compound & space group & method & remark & highest optical phonon frequency at Γ [cm-1] \\
\hline
orthorhombic TaNbSi$_{4}$ & Amm2 & SevenNet-l3i5 (machine-learned potential) & without LO-TO splitting & 397 \\